First-principles data

## delafossite CuInO2 (space group R-3m)
BLYP results
a-axis lattice constant: 3.409 Å
unit cell dimension c: 17.603 Å
observed: a = 3.292, c = 17.388 Å (delafossite)

## AlNiY (space group P-62m)
HSEsol results
a-axis lattice constant: 6.920 Å
unit cell dimension c: 3.829 Å
observed: a = 7.04, c = 3.84 Å (ZrNiAl type)